First-principles data

PBEsol ΔSCF on HSE06 geometries run on SiO2 on (110) silicon, O atom (bonded to 2 Si at 1.62 to 1.64 Å with an angle of 135°; 3.7 Å from the defect's centre; 0.2 Å into the amorphous SiO2 from the interface) at interstitial H (charge +1; 1.7 Å into the Si from the interface) in a stack (remark: atoms' shifts narrowly missed their lab check; one small model of the interface) finished: core-level O 1s binding-energy shift (relative to the same atom without the defect) = 0.53 eV, initial-state part of the O 1s shift (relative to the same atom without the defect) = 0.54 eV, final-state (screening) part of the O 1s shift (relative to the same atom without the defect) = -0.01 eV
rev-vdW-DF2 run on reaction Ni(acac)2* → Ni(CH3C(O)CHC(CH2)O)(acac)* + H* on Ni/Si-terminated NiSi(111) precovered with 2.6 N(CH3)2 per nm², 1.54 nm² cell, acac: acetylacetonate (remark: this method missed its lab check on clean surfaces' barriers; a lower path, on which other bonds change too, may exist; only an estimate, as no saddle converged) finished: energy of the transition state relative to the gas-phase reactant = 0.60 eV
hybrid DFT (HSE06) run on 4H-SiC, Mg replacing Si neighboring a Si antisite on the C site, ground-state structure at each charge state q (remark: not checked against measurements) finished: relaxation volume (charge 0) = 17.8 Å³, slope of the formation energy with tensile biaxial strain in the (001) plane (charge 0) = -720 meV/%, slope of the formation energy with tensile strain under uniaxial stress along [100] (charge 0) = -285 meV/%
hybrid DFT (HSE06) run on Mn-substituted wurtzite ZnO (33.3% cation-site substitution), σ = 0, single SQS configuration, Zn32Mn16O48 (remark: not checked against measurements; an electronic state is unsure) finished: electromechanical coupling kt² = 8.3 %
RPBE//rev-vdW-DF2 run on CH3NCCH2 on the Al/Cu-terminated η2-CuAl(001) surface, with a the longest and b the shortest cell axis (remark: the same calculation in rev-vdW-DF2 missed its lab check on binding energies) finished: harmonic free energy of adsorption at 10 Pa (200 °C) = -0.32 eV, harmonic free energy of adsorption at 10 Pa (300 °C) = -0.02 eV, harmonic free energy of adsorption at 10 Pa (400 °C) = 0.28 eV
rev-vdW-DF2 run on MoCp2Cl2 adsorbed on Mo(110) precovered with 14.3 Zn per nm², periodic surface cell of 1.75 square nanometres (remark: this method missed its lab check on clean surfaces) finished: adsorption energy (negative if bound) = -1.22 eV
LAK on r²SCAN geometries run on amorphous indium-zinc oxide (5:1 In:Zn), H on metal at interstitial H (charge -1) (remark: such values missed their lab check, which had only other elements; a learned potential made the glass; some sites aren't minima in HSE06; some sites include a lasting rearrangement of the glass; most sites probably have a lower form) finished: size of the quadrupole coupling C_Q of ²H (mean over 30 sites) = 0.054 MHz, size of the quadrupole coupling C_Q of ²H (lowest of 30 sites) = 0.028 MHz, size of the quadrupole coupling C_Q of ²H (highest of 30 sites) = 0.102 MHz, scatter (1σ) of the size of the quadrupole coupling C_Q of ²H (over 30 sites) = 0.017 MHz, size of the quadrupole coupling C_Q of ²H (mean over the 17 sites where it's bonded to 2 In) = 0.057 MHz, size of the quadrupole coupling C_Q of ²H (mean over the 5 sites where it's bonded to 3 In) = 0.050 MHz
r²SCAN ΔSCF run on Ga2O3 (amorphous), Ga atom (with a share of the trapped electrons; neighbours O at 1.87, 1.94 and 1.98 Å; nearest metal Ga at 2.43 Å; 1.41 Å from the defect) at an O vacancy (charge 0; the missing O was bonded to 3 Ga; nearest metals Ga at 1.4 Å, Ga at 1.6 Å, Ga at 2.3 Å, Ga at 3.1 Å and Ga at 3.6 Å) (remark: not checked against measurements; a learned potential made the glass) finished: core-level Ga 2p binding-energy shift (relative to its element's mean in the defect-free film) = -0.02 eV